Simulation summary

Task: estimate the rev-vdW-DF2 result for the reaction CH2CCH2* → CH2CCH* + H* on Cu(111) (remark: this method missed its lab check).
Answer: E_TS − E_IS, with the adsorbed reactant as initial state 1.08 eV and transition-state energy referenced to the vapor-phase reactant 0.45 eV